Calculated properties

With DFT (PBEsol), we obtain for La<sub>2</sub>GaAl<sub>4</sub>Si in Amm2 a calculated energy band gap of 0.0 eV.
Calculations on MgTaVO<sub>6</sub> in Cm with HSE06 hybrid DFT (remark: doubtful: it includes the strain energy of another functional's geometry) yield an energy of mixing ΔE<sub>mix</sub> (reference states: MgV<sub>2</sub>O<sub>6</sub> and MgTa<sub>2</sub>O<sub>6</sub>, both in space group C2/m) of 28.15 meV per atom.
With PET-OMat-S (machine-learned potential), we obtain for aluminum-site germanium (site 4 of 4) in CaMg<sub>3</sub>Al<sub>8</sub> in P3m1 (1 in 24) an energy of substitution of 0.1 eV.
Calculations on the (010) surface plane of Mg<sub>3</sub>SSe<sub>2</sub> in Cc (12.4 Å film) with N12-SX yield a calculated minimum direct energy gap of 4.100 eV.
With r2SCAN+D3(BJ)-ATM, we obtain for Rh<sub>3</sub>Al<sub>4</sub> in R-3m a D(E) averaged from about 0.2 eV below to about 0.2 eV above E<sub>F</sub> of 0.449 states/eV per atom.
With DFT (PBEsol), we obtain for S substituting for N (site 1 of 3) in HfZrCN in P3m1 (1 in 9) a D(E) averaged from about 0.4 eV below to about 0.4 eV above E<sub>F</sub> of 0.241 states/eV per atom.
With r2SCAN meta-GGA, we obtain for the (010) surface plane of ZrCoSi in Pnma (5.7 Å film) a work function φ of 4.2 eV.
With rev-vdW-DF2, we obtain for Sr<sub>3</sub>NiAl<sub>3</sub>Ge<sub>2</sub> in P31m (remark: doubtful: the cell isn't fully relaxed) a D(E) averaged from about 0.4 eV below to about 0.4 eV above E<sub>F</sub> of 0.472 states/eV per atom.
Calculations on chromium-site vanadium (site 2 of 4) in Ta<sub>3</sub>WCr<sub>8</sub> in P3m1 (1 in 24) with mBEEF yield a D(E) averaged from about 0.4 eV below to about 0.4 eV above E<sub>F</sub> of 1.053 states/eV per atom.
With OFR2, we obtain for LaPt<sub>3</sub>B in P4mm (remark: doubtful: it includes the strain energy of another functional's geometry) a heat of formation of -1.0 eV/atom.
Calculations on ordered CaSe<sub>0.5</sub>Te<sub>0.5</sub> in P4/mmm with r2SCAN+D3(BJ)-ATM yield a calculated widest band gap in the vicinity of the Fermi level of 2.108 eV and a calculated HOMO-LUMO energy gap ΔE<sub>HL</sub> of 2.108 eV.
With r2SCAN meta-GGA, we obtain for Zr<sub>3</sub>Ti<sub>2</sub>NbSn<sub>2</sub>Pb in Amm2 a mean Nb–neighbor distance (4 nearest neighbors) of 2.841 Å.
Calculations on a neutral germanium vacancy in CaIr<sub>2</sub>Ge<sub>2</sub> in I4/mmm (25-atom cell, from the pure elements) with DFT (PBEsol) yield a ΔE<sub>f</sub> of 3.3 eV.
Calculations on Cu<sub>2</sub>CdSiO<sub>4</sub> in Pmn2<sub>1</sub> with r2SCAN meta-GGA yield a heat of formation of -1.5 eV/atom.
With SevenNet-l3i5 (machine-learned potential), we obtain for gallium-site lithium in IrGa<sub>4</sub>Al in I4/mcm (1 in 16) an energy of substitution of -0.6 eV.
With r2SCAN+SOC, we obtain for a neutral germanium vacancy (site 1 of 2) in Y<sub>2</sub>Ge in P31m (27-atom cell, Y-rich) (remark: doubtful: it includes the strain energy of another functional's geometry) a ΔE<sub>f</sub> of 1.4 eV.